Calculated properties

formula, space group, system, theory, work function [eV]
Co₂CuSn₄ (0001), R3̄m, 8.7 Å thick film, DFT (r2SCAN), 4.3
Ti₆Ru₅Ir (001), Immm, 19.4 Å thick film, MS-PBEl, 4.4
Sc5Ru4Ga, P4/mmm, "(101) surface, 9.4 Å film", DFT (r2SCAN), 3.6
MnRuSe₂, P4̄m2, "two-dimensional crystal, thickness of 4 layers", DFT (LDA), 4.5